Computed values

An O vacancy (charge +2; 0.6 Å into the amorphous InGaZn4O7 from the interface; nearest its centre are O at 2.0 Å, O at 2.3 Å and Hf at 2.4 Å) in a stack of HfO$_2$ on InGaZn$_4$O$_7$ (both amorphous) was studied in PBEsol on HSE06 geometries (remark: atoms' shifts narrowly missed their lab check; one small model of the interface; includes a wider rearrangement of the stack), where its defect-induced initial-state O 1s CLS of a single atom at 2.0 Å from the centre of the defect equals 0.34 eV, its defect-induced initial-state O 1s CLS of a single atom at 2.3 Å from the centre of the defect equals -0.19 eV, its defect-induced initial-state Hf 4f CLS of a single atom at 2.4 Å from the centre of the defect equals 0.37 eV, its defect-induced initial-state Zn 2p CLS of a single atom at 2.6 Å from the centre of the defect equals 0.16 eV, its defect-induced initial-state Zn 2p CLS of a single atom at 2.7 Å from the centre of the defect equals 0.03 eV and its defect-induced initial-state O 1s CLS of a single atom at 2.7 Å from the centre of the defect equals 0.12 eV.

an O vacancy near the interface in Hf$_{0.5}$Zr$_{0.5}$O$_2$/SiO$_2$/Si(001) (2.7 Å into the amorphous SiO2 from interface 2, the first interface of SiO2 with Hf0.5Zr0.5O2, at a site bonded to 2 Si) was studied in TASK (remark: one site in one model; shallow levels aren't counted), where its single stable charge state over the full range of E$_F$ in the Si gap equals 0.00 e.

Within r2SCAN, an O atom (bonded to 2 In and 1 Ga; 2.84 Å from the defect) at an O vacancy holding one H (charge +1; as H on metal; the missing O was bonded to 2 In and 2 Ga; nearest metals Ga at 1.8 Å, Ga at 2.6 Å, In at 2.7 Å, Ga at 3.5 Å and Ga at 3.5 Å) in amorphous In-Ga oxide (In:Ga = 2:1) (remark: such values missed their lab check; a learned potential made the glass; includes a lasting rearrangement of the glass) is found to have a ¹⁷O QCC (C_Q) of 5.86 MHz and a quadrupolar asymmetry of 0.30.

Sr-doped antipolar orthorhombic Pbca Hf$_{0.5}$Zr$_{0.5}$O$_2$ with 3.12% Sr on the cation sites and 1.56% charge-compensating O vacancies on the O sites (clamped to the polar phase's (111) plane at -1% biaxial strain, in its own lowest orientation, one quasi-random Zr16Hf15SrO63 cell) was studied in LDA (remark: not checked against measurements), where its ΔE vs. polar Pca21 film equals -18.2 meV per formula unit.

the gas-phase reaction CrBr4 → CrBr3 + Br was studied in CCSD(T)//PBE0-D3(BJ) (remark: the program warned about an electronic state), where its BDE at 298 K equals 184.3 kJ/mol.

the first-order saddle point for water cleavage of the Mo-O bond of MoO$_2$(OH)-OMoO$_2$OH (a cluster model of MoO$_3$) in the aqueous phase (1 further explicit water, in pure water, hydrolysis; at this point: Mo-O breaks and 2 H transfers) was studied in B3LYP-D4/C-PCM, where its Mo–O distance to the leaving group equals 2.516 Å and its imaginary frequency magnitude equals 690 cm-1.

Within r2SCAN ΔSCF on r2SCAN+rVV10 geometries, a Hf atom (in C12H33HfN4; bonded to 4 N, and to 2 O of the surface) of reacted Hf(NEtMe)4 (turned into C12H33HfN4 (with H from the slab, on O)) on a-HfO$_2$ with OH coverage of 6.7 nm⁻² (coverage 0.42 per nm²) (remark: its lab check passed, but had no case like this; one small patch, and a learned potential made the glass; its calibration, in a metal, may not carry over; other products may be lower; less sure for a transition metal in a compound) is found to have a BE(Hf 4f7/2) relative to E$_{vac}$ of the surface prior to adsorption (single-line experimental calibration) of 19.71 eV.

Within r2SCAN molecular dynamics, a recoiling Al atom in AlSb (F$\bar{4}$3m) (bonded to 4 Sb, 144-atom cell at 0 K, kicked about 3° off [110], 38° from pointing at a bonded neighbour, on a line that passes 0.2 Å from the Al atom 4.4 Å ahead) is found to have a max. KE of any other atom (E$_{PKA}$ = 6.91 eV) of 1.0 eV, a max. KE of any other atom (E$_{PKA}$ = 8.29 eV) of 1.6 eV, a max. KE of any other atom (E$_{PKA}$ = 9.95 eV) of 1.4 eV, a max. KE of any other atom (E$_{PKA}$ = 10.9 eV) of 1.7 eV, a max. KE of any other atom (E$_{PKA}$ = 11.9 eV) of 1.4 eV and a max. KE of any other atom (E$_{PKA}$ = 14.3 eV) of 2.0 eV.

F$_{\mathrm{O}}$-Hf$_{\mathrm{Si}}$ in low quartz (SiO$_2$) (net spin 1 μB at charge 0 and 0 μB at charge -1, in a metastable form at charge 0) was studied in DD-r2SCAN (remark: one charge is never the lowest (negative U); it has rearranged away from the named sites; such values missed their lab check), where its reorganisation energy λ for q = 0, starting at the q = -1 equilibrium geometry equals 2.09 eV and its reorganisation energy λ for q = -1, starting at the q = 0 equilibrium geometry equals 3.47 eV.

the pre-reaction complex of the gas-phase protolysis Al(CH$_3$)F$_2$ + HF → AlF$_3$ + CH$_4$ (singlet) was studied in ωB97X-D3(BJ), where its H–C distance (bond formed in the reaction) equals 3.61 Å and its H-C MBO (bond formed on reaction) equals 0.00.

the Σ3 (55$\bar{1}$)/(117)[1$\bar{1}$0] asymmetric tilt grain boundary in CsCl-type IrAl was studied in LAK + Landauer transport (remark: the same calculation in r2SCAN missed its lab check on pure metals' clean boundaries; a lower structure may exist; may not be converged), where its specific resistance (resistance × area) equals 10.9 fΩ m², its mean electron reflectivity seen from the (55$\bar{1}$) grain equals 75.2 %, its mean electron reflectivity seen from the (117) grain equals 76.0 % and its Landauer conductance per unit area equals 0.06962 ×10¹⁵ S/m².

Within rev-vdW-DF2, the reaction TiCpCl3* → TiCpCl2* + Cl* on Si-terminated C54-TiSi2(111) precovered with 3.7 N(CH3)2 per nm² (1.36 nm² cell) (remark: this method missed its lab check on clean surfaces' barriers; the layer rearranges into a higher form than its reference, and a lower one may exist; it binds differently on the clean surface) is found to have a ΔΔE_TS (covered − clean, each vs. gas phase) of 0.84 eV.

Hacac adsorbed on Co/Si-terminated CoSi2(110) (Hacac: acetylacetone (enol)) was studied in rev-vdW-DF2 (remark: this method missed its lab check on binding energies), where its harmonic free energy of adsorption at 10 Pa and 200 °C equals -0.03 eV, its harmonic free energy of adsorption at 10 Pa and 300 °C equals 0.31 eV and its harmonic free energy of adsorption at 10 Pa and 400 °C equals 0.63 eV.

Within HSE06, a Si dangling bond (backed by two Si and one O) with added NH2 near the interface of La-doped HfO2/SiO2 on Si(001) (0.4 Å into the Si from interface 4, the lower (001) face of Si against SiO2) (remark: one site in one model; the site was built around H, so may be tight; a lower structure may be missing; its depth differs with its charge; not checked against measurements) is found to have a dissociation energy into the defect plus a free NH$_2$ radical (positive if bound), charge 0 conserved of 4.37 eV, an E$_b$(NH$_2$) relative to the isolated NH$_2$ radical, E$_b$ > 0 if bound, E$_F$ = E$_V$ of Si of 4.12 eV, a binding energy relative to an isolated NH$_2$ radical (positive if bound), E$_F$ at the middle of the Si gap of 4.37 eV and a binding energy (positive if bound) relative to a free NH$_2$ radical, Fermi level at the CBM of Si of 4.37 eV.

An O atom (bonded to 1 In and 2 Ga; 3.84 Å from the defect) at an O vacancy (charge +2; the missing O was bonded to 1 In and 2 Ga; nearest metals Ga at 2.2 Å, In at 2.2 Å, Ga at 2.8 Å, Zn at 3.0 Å and In at 3.1 Å) in amorphous oxide with a metal composition of In:Ga:Zn = 2:3:1 was studied in LAK on r2SCAN geometries (remark: such values missed their lab check; a learned potential made the glass), where its ¹⁷O QCC (C_Q) equals 4.70 MHz.

Within ωB97X-D3(BJ), the gas-phase reaction TiI4 + HBr → TiBrI3 + HI is found to have a r(Ti–I) of the reacting bond in the first reactant of 2.49 Å, a Mayer bond order of the reacting Ti-I bond in the first reactant of 1.33, a Hirshfeld stockholder charge of the first reactant's titanium atom of 0.17 e, a second reactant's reacting H–Br bond length of 1.42 Å and a Mayer bond order of the reacting H-Br bond in the second reactant of 0.99.

Within PBEsol, diffusion of the interstitial C along the coincidence interface of RuAl(110) with N-terminated TiN(111) (matched at 13:21 surface cells, rotated by 11.3°, TiN strained by 1.7% and -1.2%) (remark: the same calculation in r2SCAN missed its lab check; an idealized interface) is found to have a migration energy along [001] of 1.81 eV, a migration energy along [1$\bar{1}$0] of 1.81 eV, a minimum migration barrier over directions, relative to the bulk value of 0.09 eV and a migration barrier in the easiest direction minus the bulk's, plus the segregation energy of -0.24 eV.

Within RPBE, W diffusion along the coincidence interface of Ru(0001) with Ti-terminated TiN(111) (matched at 16:13 surface cells, rotated by 13.9°, TiN strained by 0.3% and 0.3%) (remark: the same calculation in r2SCAN missed its lab check; an idealized interface) is found to have a segregation energy from the energetically most favorable site in bulk ruthenium (negative if exothermic) of -0.09 eV.

Within optB88-vdW on rev-vdW-DF2 geometries, an ordered monolayer of the carboxylic acid C12H22O2 (R-COOH → RCOO* + ½ H2, R = undec-10-enyl) on clean Al(111) (3.63 molecules per nm², 1 per cell) (remark: this kind of calculation missed its lab check; such changes were mostly too negative; noisy by about 0.05 eV; a thicker slab binds a little more weakly) is found to have a ΔWF upon coating of -1.26 eV.

The reaction La-O + CH3OH → La-OCH3 + H-O of one molecule with one La-O bond in non-crystalline LaAlO$_3$ (at one 2.68 Å bond picked as typical, with the attacked La bonded to 6 O, and the leaving O to 1 Al and 3 La at angles of 92°, 100° and 141° to the bond) was studied in rev-vdW-DF2 on r2SCAN+rVV10 geometries (remark: barely checked against measurements; a learned potential made the glass; other bonds change too; probably about 0.2 eV too low, to judge by coupled cluster on molecules; the search is unsure in glasses with a metal; the attacked bond doesn't fully break), where its E(TS) − E(free molecule) − E(empty glass) equals 2.86 eV and its reaction barrier measured from the molecule's most stable state beside the bond equals 0.82 eV.

Within ωB97M-V//r2SCAN+rVV10, the reaction H* + H* → H2(g) (recombinative desorption) at two top atoms that face each other across a trough (In-H and Sb-H) on otherwise bare InSb(110) (1.80 nm² cell) (remark: r2SCAN+rVV10 missed its lab check on barriers) is found to have an activation energy of 0.98 eV and an activation energy of the reverse reaction starting from the adsorbed products of 1.63 eV.

Within ωB97M-V/SMD//B3LYP-D4, the oxidation of the Si-C linkage of Si(OH)$_2$F-CH$_2$SiH$_3$ (a SiC or SiCO cluster model) by H$_2$O$_2$ in aqueous solution (3 further explicit waters, etchant at 1 mol/L, multistep oxidation) (remark: this method missed its lab check; probably too high, as this functional overestimates saddles with a long O-O bond) is found to have a gas-phase electronic energy term in the Gibbs free energy barrier ΔG‡ at 25 °C of 42.1 kJ/mol, an implicit solvation term in ΔG‡ (25 °C) of 42.3 kJ/mol, a ZPE correction to the activation free energy at 25 °C of 4.2 kJ/mol, a ΔH‡_thermal (25 °C, excl. ZPE) of -2.2 kJ/mol and a ΔG‡ − ΔH‡ at 25 °C (entropic term, −TΔS‡) of 57.5 kJ/mol.

Within ωB97M-V/C-PCM//B3LYP-D4 with no outer waters and a literature proton hydration energy, the aqueous acid–base equilibrium [Ca(SO$_4$)(H$_2$O)$_7$] ⇌ [Ca(SO$_4$)(OH)(H$_2$O)$_5$]⁻ + H⁺ + H$_2$O (ligand, in any protonation state: sulfate) (remark: the same calculation in ωB97M-V/SMD missed its lab check) is found to have a −log₁₀ K$_a$ (T = 25 °C) of 14.5.

Within rev-vdW-DF2, Rh(C$_2$H$_4$)$_2$(acac) adsorbed on the (111) facet of rhodium precovered with 7.6 O per square nanometre (1.57 nm² cell, acac: acetylacetonate) (remark: this method missed its lab check on clean surfaces; it may split as it lands; the layer has a lower arrangement that the search missed; it binds differently on the clean surface) is found to have an adsorption energy difference from the bare surface (positive if weaker) of 0.90 eV.

An O atom (bonded to 3 In at 2.07 to 2.14 Å) in amorphous In-Zn-O with In:Zn = 1:1 (defect-free, quenched sample 6) was studied in r2SCAN (remark: such values missed their lab check; a learned potential made the glass), where its ¹⁷O QCC (C_Q) equals 5.09 MHz and its quadrupolar asymmetry equals 0.18.

An O atom (bonded to 3 Ga and 1 Zn; to 3 Ga without the defect; 3.20 Å from the defect) at an O vacancy holding two H (charge +2; as one H on metal and a hydroxyl; the missing O was bonded to 1 In, 1 Ga and 1 Zn; nearest metals Ga at 2.1 Å, Zn at 2.2 Å, In at 2.7 Å, Ga at 2.8 Å and Zn at 3.1 Å) in amorphous oxide with a metal composition of In:Ga:Zn = 1:4:1 was studied in r2SCAN (remark: such values missed their lab check; a learned potential made the glass), where its ¹⁷O QCC (C_Q) equals -2.69 MHz and its quadrupolar asymmetry equals 0.78.

Within optB86b-vdW, a bilayer of GaSe-type Ga2SeTe (Se-Ga-Ga-Te from the bottom) on ZrSe2 in AbC CbbC stacking (sites lettered from the bottom, anions in capitals, strained to a common lattice) (remark: not checked against measurements; rough, as the gap is nearly or fully closed) is found to have a potential step (top vacuum minus bottom vacuum) of 503.1 mV.

Zn substituting for Si near the a-SiO$_2$/a-InGaZnO$_4$ interface (1.1 Å into the amorphous SiO2 from interface 1, at a site bonded to 4 O) was studied in TASK (remark: one site in one model; one charge is only metastable; involves a charge at which the stack's own anions bond to each other; not converged with the cell's size; the same calculation in HSE06 missed its lab check), where its ε(+2/+1) − E$_{VBM}$, a-InGaZnO$_4$ equals -0.99 eV.

Within CCSD(T)//PBE0-D3(BJ), the gas-phase reaction CH2CHNCCH2 → CH2CNH + C2H2 (remark: not checked against measurements) is found to have a molar reaction enthalpy at 298 K of 136.2 kJ/mol.

Within r2SCAN, interstitial P in amorphous NbN (relaxed from the largest voids, mean over sites) (remark: a learned potential made the glass) is found to have a Q$_B$(P) at the TS of the lowest-E$_a$ hop of -0.44 e, a QTAIM atomic volume of P at the saddle point of the hop with the smallest migration barrier of 17.5 Å^3, a magnetic moment on P at the transition state for the lowest-energy-barrier hop of 0 Bohr magnetons and a d$_{NN}$(P) at the saddle point of the lowest-barrier hop of 2.15 Å.

Within RPBE//rev-vdW-DF2, the reaction Hf(N(CH3)2)3(NH3)* → Hf(HN(CH3)2)(N(CH3)2)2(NH2)* on Hf/N-terminated HfN(100) is found to have a transition-state energy relative to the adsorbed reactant of 0.53 eV.

C$_{\mathrm{As}}$-Sn$_{\mathrm{Ga}}$ in GaAs (charge 0, C3v symmetry, local vibrational mode: the highest of 2, 2-fold degenerate) was studied in r2SCAN, where its ω$_{harm}$ equals 555 cm-1, its harmonic vibrational frequency (64-site supercell, single k-point) equals 562 cm-1 and its ω$_{harm}$ (¹²C → ¹³C at the defect's C) equals 535 cm-1.